First-principles data

Ni(iPr-dad)2 adsorbed on Ni-terminated δ-Ni2Si(100) (axes b < a < c), iPr-dad: 1,4-diisopropyl-1,4-diazabutadiene / rev-vdW-DF2 / closest N(ads)–Ni(surf) contact 2.04 Å / closest C(ads)–Ni(surf) contact 2.05 Å / closest H(ads)–Ni(surf) contact 1.79 Å / r_max(C–C), adsorbate-internal bonds 1.53 Å / length of the longest Ni-N bond within the adsorbed species 1.98 Å / length of the longest C-N bond within the adsorbed species 1.49 Å
CH3CH(CH3)NCHCO adsorbate on Ni(111) / rev-vdW-DF2 / closest N(ads)–Ni(surf) contact 1.93 Å / closest C(ads)–Ni(surf) contact 1.95 Å / closest O(ads)–Ni(surf) contact 1.95 Å / r_max(C–C), adsorbate-internal bonds 1.52 Å / length of the longest C-N bond within the adsorbed species 1.48 Å / C-O bond length of the adsorbed species 1.30 Å
NO adsorbed on a bare NiAl(110) slab, 1.08 intact molecules per nm² / rev-vdW-DF2 / shortest bond length between an N atom of the adsorbate and an Ni atom of the surface 1.90 Å